r2SCAN+rVV10 gives BiBeF5 [P1, triclinic] a crystal density of 5.74 g/cc, an energy relative to competing phases of 60 meV per atom and a cohesive energy (E_coh) of 4.53 eV per atom.

r2SCAN predicts that CsNbO2F2 [P31m, trigonal] has a crystal density of 4.49 g/cc, an energy relative to competing phases of -25 meV per atom and a cohesive energy (E_coh) of 5.56 eV per atom.

r2SCAN predicts that CaHfPt2As2 [P63/mmc] has a crystal density of 10.71 g/cc, an energy relative to competing phases of 65 meV per atom, a cohesive energy (E_coh) of 5.36 eV per atom and a density of states at the Fermi level of 0.38 per eV per atom.

r2SCAN predicts that LuMn2Al [I4/mmm] has a crystal density of 7.45 g/cc, a cohesive energy (E_coh) of 3.75 eV per atom and a density of states at the Fermi level of 0.638 per eV per atom.

r2SCAN predicts that KZn4AsP2 [R-3m, rhombohedral] has a crystal density of 4.41 g/cc, an energy relative to competing phases of -4 meV per atom and a cohesive energy (E_coh) of 2.45 eV per atom.

r2SCAN+rVV10 predicts that KTa2S4 [Pmm2] has a crystal density of 5.69 g/cc, a cohesive energy (E_coh) of 5.67 eV per atom and a density of states at the Fermi level of 0.31 per eV per atom.

r2SCAN predicts that Sr3CaSi2S8 [P1, triclinic] has a crystal density of 3.00 g/cc and a cohesive energy (E_coh) of 4.67 eV per atom.

r2SCAN gives SrMg2Au4 [I4/mmm, tetragonal] a crystal density of 10.69 g/cc, an energy relative to competing phases of 22 meV per atom, a cohesive energy (E_coh) of 3.37 eV per atom and a density of states at the Fermi level of 0.22 per eV per atom.